formula & case & theory & remark & result \\
\hline
hexagonal BN & complex formed by a N vacancy defect and a C substitutional on B, at the measured lattice, charge -1, spin 1/2, about C1 symmetry, nucleus: N with 3 B at 1.44 to 1.47 Å, 2.83 Å from the atom with the most spin & r2SCAN on HSE06 geometries & this charge is never the stable one; in a test radical the isotropic part was over 25% off the all-electron value & isotropic ¹⁴N hyperfine coupling a 1.58 MHz; axial ¹⁴N hyperfine coupling b (A∥ = a + 2b) 1.63 MHz \\
2H-AlN & complex formed by a Zr substitutional on Al and a Hf substitutional on Al, charge -1, spin 1/2, about Cs symmetry, nucleus: N with 3 Al at 1.87 to 1.88 Å, 1 Hf at 2.14 Å and 1 Zr at 2.67 Å, 2.67 Å from the atom with the most spin & HSE06 & - & isotropic ¹⁴N hyperfine coupling a 0.88 MHz; axial ¹⁴N hyperfine coupling b (A∥ = a + 2b) 1.64 MHz; quadrupole coupling eQVzz/h of ¹⁴N -1.06 MHz; field-gradient asymmetry η 0.74; net spin on the atom (in its Voronoi cell) 0.053 electrons; net s spin on the atom (in its PAW sphere) 0.001 electrons \\